Compound	Case	Functional	Remark	Result
Si(111) with every top Si atom bearing a single H	etch step (*Si)3SiH + Cl2(g) → (*Si)3SiCl + HCl(g) (Cl2 replacing H), 1.15 nm² surface cell	r2SCAN+rVV10	-	Si-Cl separation at the saddle point (bond formed in the reaction) 4.51 Å; H-Cl separation at the saddle point (bond formed in the reaction) 1.45 Å; Cl–Cl distance at the saddle point, bond broken by the reaction 2.47 Å; Si-H separation at the saddle point (bond broken in the reaction) 1.91 Å; lower bound on the imaginary frequency of the transition state 207 cm-1
B2 RuSc	Fuchs–Sondheimer p = 0, no grain-boundary scattering, averaged over orientations	r2SCAN + a Boltzmann size-effect model	not checked against measurements; its bulk resistivity comes from a calculation that missed its lab check	electrical resistivity as a 5 nm thin film at 295 K 13.9 uOhm cm; electrical resistivity as a 10 nm thin film at 295 K 10.3 uOhm cm; electrical resistivity as a 20 nm thin film at 295 K 8.44 uOhm cm; electrical resistivity as a 50 nm thin film at 295 K 7.34 uOhm cm
amorphous SiO2 surface with F at an areal density of 4.1 atoms/nm²	O atom (in C2H4O; bonded to C, and to Si of the surface) of reacted MeCHO (inserted into a surface Si-O bond), surface coverage 0.69 nm⁻²	HSE06 ΔSCF on r2SCAN+rVV10 geometries	not checked against measurements; one small patch, and a learned potential made the glass; the surface is metastable, as it has a lower form; other products may be lower	core-level O 1s binding-energy shift (relative to O bonded to C in gaseous MeCHO) 0.01 eV
CH2N adsorbed on the Si-terminated Mo3Si(110) surface	-	optB88-vdW//rev-vdW-DF2	the same calculation in rev-vdW-DF2 missed its lab check	formation energy w.r.t. CH4(g) + NH3(g) + H2(g) 0.92 eV
In-Zn-O in the amorphous phase (In:Zn at. ratio 1:3)	O atom (bonded to 4 Zn; 3.34 Å from the defect) at an O vacancy (charge 0; the missing O was bonded to 4 Zn; nearest metals Zn at 1.5 Å, Zn at 1.9 Å, Zn at 2.2 Å, Zn at 2.3 Å and Zn at 3.3 Å)	LAK on r2SCAN geometries	such values missed their lab check; a learned potential made the glass; includes a lasting rearrangement of the glass	C_Q (e²qQ/h) of ¹⁷O 0.98 MHz
single chromium adatom on suspended monolayer WS2 (1H polytype) without defects	-	RPBE on r2SCAN+rVV10 geometries	not checked against measurements; assumes that the spin changes freely	Eb for penetration through the sheet, from the landing site 3.31 eV
In-Zn-O in the amorphous phase (In:Zn at. ratio 1:2)	Zn atom (bonded to 4 O at 1.95 to 1.99 Å), melt-quench model no. 2, without defects	LAK on r2SCAN geometries	such values missed their lab check; a learned potential made the glass	⁶⁷Zn C_Q 9.5 MHz
bare a-InGaZnO4	N atom (in C10H30N5Ta; bonded to 2 C and Ta; one of 3 alike) of reacted Ta(NMe2)5 (split into C8H24N4Ta (on Ga and O) and C2H6N (on Ga)), surface coverage 0.86 nm⁻²	r2SCAN+rVV10	one small patch, and a learned potential made the glass; other products may be lower	d(N–C) 1.45 Å; d(N–Ta) 2.01 Å; height h above the top non-H atom of the adsorbate-free slab 2.4 Å
the gas-phase ion-pair formation e⁻ + RuH(CO)2 → RuH(CO)⁻ + CO⁺ + e⁻	-	PBE0-D3(BJ)//ωB97X-D3(BJ)	not checked against measurements; a ground state's spin is unsure	minimum energy thermochemically required for the reaction at 0 K 14.89 eV
clean NiAl(110) slab	surface Ni atom (bonded to 6 Al and 4 Ni, and to O of the adsorbate; 0.2 Å below the adsorbate-free surface's top heavy atom; one of 2 alike) beside reacted H2O2 (split into 2 × OH (on Al and Ni)), surface coverage 1.08 nm⁻²	r2SCAN on r2SCAN+rVV10 geometries	other products may be lower	Bader atomic charge q(Ni) in the electronic ground state -1.33 e; Bader charge of Ni with the core hole (hole charge included) -0.62 e
a single Mo adatom at a close-packed step, with Bi in every second site of its edge, of Mo(110)	-	transition-state theory on r2SCAN+rVV10	this method missed its lab check on barriers; the adatom is metastable, as it's lower once it enters or rearranges the surface; the slab's magnetism may be an artefact; the added element's arrangement is assumed	rate constant k(25 °C) per path for terrace hops 390 s⁻¹; rate constant k(100 °C) per path for terrace hops 35000 s⁻¹; rate constant k(250 °C) per path for terrace hops 5.8e+06 s⁻¹; rate constant k(400 °C) per path for terrace hops 9.9e+07 s⁻¹
In-Zn-O in the amorphous phase (In:Zn at. ratio 5:1)	O atom (neighbours In at 2.14 Å (which has 6 O), In at 2.20 Å (5 O), In at 2.21 Å (6 O), In at 2.23 Å (6 O); 3.87 Å from the defect) at interstitial H (charge -1; as H on metal; nearest metals In at 1.9 Å, In at 2.0 Å, In at 2.7 Å, In at 2.9 Å and In at 3.4 Å)	r²SCAN	such values missed their lab check; a learned potential made the glass; usually not the lowest form at this charge; includes a lasting rearrangement of the glass	C_Q (e²qQ/h) of ¹⁷O -1.74 MHz; asymmetry ηQ of the quadrupole coupling tensor 0.74